Computed values

Compound, Symmetry, Case, Theory, Remark, Energy of formation [eV/atom]
Y3PS2, "C2/m, No. 12", "ordered, space group C2/m", MS2, doubtful: it includes the strain energy of another functional's geometry, -2.09
Pd2Ru5Si2Ge2, "P3m1, No. 156", -, PET-OMat-S (machine-learned potential), -, -0.18
V2Ta2NiCo6, "P3m1, No. 156", -, DFT-LDA, doubtful: it includes the strain energy of another functional's geometry, -0.15
MoHfSeTe3, "P-6m2, No. 187", -, MS-PBEl, doubtful: it includes the strain energy of another functional's geometry, -0.57
BiCu3Te4, "C2/m, No. 12", -, HSE, doubtful: it includes the strain energy of another functional's geometry, -0.06
Cu3AgCd2Si2S8, C2, -, GGA-PBEsol, -, -0.52
TlSc2RbSe4, "P-6m2, No. 187", -, WC, doubtful: it includes the strain energy of another functional's geometry, -1.54
Au3LaO4, "Pm-3n, No. 223", -, TM, -, -0.97